Computed values

SiO2/4H-SiC(11-20) stack, Si atom (bonded to 1 H at 1.46 Å, 2 O at 1.63 to 1.64 Å and 1 C at 1.88 Å; 1.7 Å from the defect's centre; 0.7 Å into the amorphous SiO2 from the interface) at an O vacancy (charge +2; 1.7 Å into the amorphous SiO2 from the interface) in a stack
functional: HSE06 ΔSCF
remark: atoms' shifts narrowly missed their lab check; one small model of the interface; a bond of the stack has broken; the frozen core made Si's shifts 12% too large in test molecules
Si 2p BE shift vs. the same atom without the defect: 0.50 eV

Si4O5N2 on Si(001), Si atom (bonded to 3 O at 1.63 to 1.64 Å and 1 N at 1.72 Å; bonded to the added O; 2.7 Å into the amorphous Si4O5N2 from the interface) at an N dangling bond (backed by two Si) with O in place of the N (charge 0; 3.6 Å into the amorphous Si4O5N2 from the interface) in a stack
functional: PBEsol ΔSCF on HSE06 geometries
remark: atoms' shifts narrowly missed their lab check; one small model of the interface; the frozen core made Si's shifts 12% too large in test molecules; includes this model's interface dipole
Si 2p BE shift (zero at the mean line inside defect-free Si): 3.12 eV
Si 2p binding energy shift due to initial-state effects, relative to the line averaged over the silicon interior before the defect is introduced: 1.33 eV
final-state contribution to the Si 2p core-level shift relative to the mean line inside defect-free Si: 1.79 eV